{"compound": "MnPd12Bi3", "space_group": "P4/mmm", "method": "DFT-r2SCAN", "shear modulus μ [GPa]": 46, "E [GPa]": 126}
{"compound": "Y2Ag3", "space_group": "I4/mmm", "method": "DFT-r2SCAN", "shear modulus μ [GPa]": 27, "E [GPa]": 73}